trigonal HfSn4Se10 (space group #164), +1% biaxial (0001) strain at constant perpendicular cell length / r²SCAN+D3(BJ) / theoretical smallest direct gap 1.268 eV
β-tungsten disilicide / DFT-HSE06 / theoretical smallest direct gap 1.167 eV / median optical transition energy 3.816 eV
tetragonal AgCuCdSiS4 (space group #82) / DFT-PBEsol / theoretical smallest direct gap 0.890 eV
fergusonite lutetium niobate (space group #15) / HISS / theoretical smallest direct gap 6.262 eV / harmonic mean of the directional hole effective masses 1.635 m_e